Calculated properties

According to HSE06, a Cr interstitial defect (Crᵢ) in ordered Mg₀.₇₅Cd₀.₂₅Te (space group P4̄3m, No. 215) (atomically ordered alloy) (remark: a lower state may be missing; this method missed its lab check on levels) has a full width at half maximum of the emission band at 300 K for electron capture at charge +2 of 0.29 eV.

At the HSE06 level, an O interstitial defect (Oᵢ) in ordered In₀.₂₅Al₀.₇₅As (space group P4̄3m, No. 215) (ordered alloy, elemental reference states for all atomic chemical potentials) (remark: a lower state may be missing; not checked against measurements) shows a ΔHf (EF = E_VBM + Eg/2) of -1.59 eV, a q minimizing the formation energy E_f(q) at EF = Eg/2 above the VBM of -2 e, an energy of formation for net charge 0 with the electron chemical potential at the VBM of -1.41 eV and an energy of formation for net charge -2 with the electron chemical potential at the VBM of 0.56 eV.

According to LAK on r2SCAN geometries, an O atom (bonded to 2 In and 1 Ga; to 3 In and 1 Ga without the defect; 2.85 Å from the defect) at an O vacancy (charge +2; the missing O was bonded to 1 In, 1 Ga and 1 Zn; nearest metals In at 2.2 Å, Ga at 2.5 Å, Zn at 2.7 Å, Zn at 2.7 Å and In at 3.5 Å) in non-crystalline In–Ga–Zn oxide with [In]:[Ga]:[Zn] = 3:2:1 (remark: such values missed their lab check; a learned potential made the glass) has a C_Q(¹⁷O) of 2.76 MHz.

At the rev-vdW-DF2 level, the band of the C-N stretch of N bonded to C and Mo (mixed with the Mo-N stretch of N bonded to C and Mo; the higher in wavenumber of 2 such; one mode per cell) at the reacting site after the step O-H* + Mo(NtBu)2(NMe2)2 → O-Mo(NtBu)2(NMe2)* + HNMe2 on α-cristobalite SiO2(101) with 4.9 single silanols per nm² (1.6 nm² cell) (remark: the product may have lower forms) shows an average length of the stretching bonds of 1.448 Å.

At the r2SCAN ΔSCF on r2SCAN+rVV10 geometries level, a surface Ti atom (bonded to 5 O, and to F of the adsorbate; 1.3 Å below the adsorbate-free surface's top heavy atom; one of 2 alike) beside reacted F2 (split into 2 × F (on Ti)) on hydroxylated anatase TiO₂(001) surface (4.7 terminal OH/nm²) (0.78 nm⁻² coverage) (remark: its lab check passed, but had no case like this; the real surface's full reconstruction is left out; other products may be lower; less sure for a transition metal in a compound) shows a ΔBE(Ti 2p3/2) vs. the substrate peak of 0.02 eV, an initial-state contribution to the Ti 2p3/2 core-level shift relative to the substrate peak of -0.37 eV and a core-hole screening contribution to the Ti 2p3/2 BE shift relative to the substrate signal of 0.39 eV.

At the RPBE//r2SCAN+rVV10 level, the removal of one surface atom as HfBr4(g) on HBr/m-HfO₂(1̄11) at a coverage of 10.7 HBr per nm², starting from the clean surface (1.31 nm² slab cell) (remark: not checked against measurements; a rebuilt layer, which a real surface needn't reach; an upper bound) shows a lowest removal energy found among the sites, with any ligands supplied by the surface of 0.09 eV.

According to RPBE on r2SCAN geometries, an extra Li atom in amorphous W39Si23N38 (relaxed from the largest voids, mean over sites) (remark: the same calculation in r2SCAN missed its lab check; a learned potential made the glass; the glass settled further at some sites; single hops understate the barrier to diffusion) has a lowest single-hop migration barrier of 0.69 eV and a solution energy at the easiest hop's saddle against bulk Li of -0.43 eV.

At the r2SCAN on HSE06 geometries level, the N–Si complex (N(O)–Si(Zr)) in monoclinic O₂Zr (space group P2₁/c, No. 14) (charge +2, spin 1/2, on the O site with 3 Zr at a mean 2.09 Å, about C1 symmetry, nucleus: Zr with 7 O at 2.04 to 2.33 Å, 4.4 Å from the atom with the most spin) (remark: the isotropic part is numerically unsure by about 3 MHz; the isotropic part lacks core polarization; in a test radical the isotropic part was over 25% off the all-electron value) shows an a_iso(⁹¹Zr) of -4.12 MHz.

According to r2SCAN+rVV10, a shorted capacitor of tetragonal (P4mm) BaTiO3 (001) between Ru(0001) electrodes (11 cation planes thick, ending in BaO, hcp Ru strained to fit the film, single domain) (remark: not checked against measurements) has a minor principal strain imposed on the electrode to fit the film (positive in tension) of -2.1 % and a major principal strain imposed on the electrode to fit the film (positive in tension) of 1.8 %.

According to HSE06, an O vacancy near the interface of nitrided SiO2 on 4H-SiC(11-20) (4.6 Å into the amorphous SiO2 from interface 1, at a site bonded to 2 Si, Fermi level at the VBM of 4H-SiC, against O2 molecules) (remark: one site in one model; not checked against measurements) has an E_f (q = +2) of 5.31 eV, an E_f (q = +1) of 6.52 eV and an E_f (q = 0) of 5.29 eV.

At the PBEsol on rescaled r2SCAN geometries level, an isolated 0.82 nm thick (112̄0) slab of Al₃Cu₂ (space group P3̄m1, No. 164) (conduction along [11̄00] at 300 K, 4 atomic planes thick) (remark: not checked against measurements) shows a ballistic Landauer conductance per unit width at μ − EF = -0.2 eV of 6.51 G₀/nm, a ballistic Landauer conductance per unit width at μ − EF = -0.1 eV of 6.18 G₀/nm, a ballistic Landauer conductance per unit width at μ − EF = +0.1 eV of 6.91 G₀/nm and a ballistic Landauer conductance per unit width at μ − EF = +0.2 eV of 7.02 G₀/nm.

At the r2SCAN level, the O–F complex (O(F)–Fᵢ) in fluorite CaF₂ (charge 0, C3v symmetry, local vibrational mode: the only one found about its light atoms, mainly a stretch of F-O) (remark: the ground state's spin is unsure; the defect has a further local mode, which wasn't calculated) shows a harmonic vibrational frequency of 889 cm⁻¹ and a harmonic LVM frequency with the defect's ¹⁶O replaced by ¹⁸O of 862 cm⁻¹.

According to HSE06 on r2SCAN+rVV10 geometries, an antiparallel bilayer of MgCl2 on ZrS2 in AbC AcB stacking (sites lettered from the bottom, anions in capitals, strained to a common lattice) (remark: not checked against measurements) has a vacuum-aligned VBM at Γ (upper-side vacuum) of -7.016 eV, a layer-projected weight of the valence band maximum (VBM) on layer 1 from the bottom of 100 %, a layer-projected weight of the valence band maximum (VBM) on layer 2 from the bottom of 0.00 %, a conduction band edge at M with respect to the vacuum level above the slab of -5.074 eV, a layer-projected weight of the conduction band minimum (CBM) on layer 1 from the bottom of 100 % and a layer-projected weight of the conduction band minimum (CBM) on layer 2 from the bottom of 0.00 %.

At the level of a mean-field microkinetic model on RPBE//rev-vdW-DF2 (worse than guessing on published processes), thermal atomic layer deposition of MoSi₂ from MoBr₄ followed by SiH₃Cl on the Mo/Si-terminated (110) surface of tetragonal MoSi₂ (doses: 10 Pa for 2 s then 100 Pa for 10 s, with 5 s purges) (remark: this model missed its lab check; growth from the precursor alone may be false; self-limited growth; the amount may depend on the film's assumed reach) shows a net per-cycle Mo growth at 300 °C of 11 atoms/nm², a net per-cycle Si growth at 300 °C of 22 atoms/nm², a net per-cycle Mo growth at 400 °C of 16 atoms/nm² and a net per-cycle Si growth at 400 °C of 32 atoms/nm².

According to PBE0-D3(BJ)//ωB97X-D3(BJ), gaseous SeCl(NHtBu) (name: (tert-butylamido)chloroselenium) (remark: not checked against measurements; the ion is at best metastable) has an adiabatic ionization potential of 7.97 eV.

According to r2SCAN, an O atom (bonded to 2 In and 2 Ga; 2.84 Å from the defect) at interstitial H (charge -1; as H on metal; nearest metals In at 1.8 Å, Ga at 1.9 Å, Ga at 2.6 Å, In at 2.7 Å and Ga at 3.2 Å) in amorphous In-Ga oxide (In:Ga = 1:2) (remark: not checked against measurements; a learned potential made the glass; usually not the lowest form at this charge; without the cell's charged background, about 0.2 eV higher per unit of positive charge; with the core hole its sign may differ) has an O 1s BE shift (initial state only) vs. mean O BE of the defect-free film of 0.19 eV and an O 1s binding energy shift without final-state effects, relative to the same atom in the absence of the defect of -0.17 eV.